Li₂NbO₃ (space group C2/m) by r2SCAN meta-GGA => bulk modulus divided by modulus of rigidity 1.62, P-wave velocity VP 6.85 km s⁻¹, shear sound velocity 3.98 km s⁻¹, vm 4.42 km s⁻¹, Debye temperature 620 K, κL,min 1.8 W/m-K